| Compound | Symmetry | Case | Method | Remark | Result |
|---|---|---|---|---|---|
| CaMg<sub>2</sub>MnSe<sub>4</sub> | Fmmm | Bi<sub>Se</sub> center (next to 1 Ca, 4 Mg and 1 Mn), substituted fraction x = 1/16 | HSE | doubtful: it includes the strain energy of another functional's geometry | substitution energy 3.58 eV |
| Hf5Ru4In | P4/mmm | (110) surface, 9.0 Å film | GGA-PBEsol | - | work function 4.38 eV |
| Be<sub>6</sub>NiZn | R-3m | (11-20) facet, 7.3 Å slab | HSE12 | - | work function 5.06 eV |
| ordered HfS<sub>1.5</sub>Se<sub>0.5</sub> | P2<sub>1</sub>/m | - | r²SCAN+rVV10 | - | hole mass (harmonic mean over directions) 0.332 m_e |
| RbAu2PSe4 | I222 | - | TM | doubtful: it includes the strain energy of another functional's geometry | formation energy -0.28 eV per atom |
| YInSnBr<sub>6</sub> | P312 | (11-20) facet, 11.1 Å slab | GGA-PBEsol | - | surface energy 0.19 J/m² |
| GaN | - | (110) thin film, approximately 8 Å thick | r²SCAN | - | work function 4.79 eV |
| Rh<sub>2</sub>PtIn | P4/mmm | Cd<sub>In</sub> center, substituted fraction x = 1/8 | r²SCAN+D3(BJ)-ATM+SOC | - | substitution energy 0.89 eV |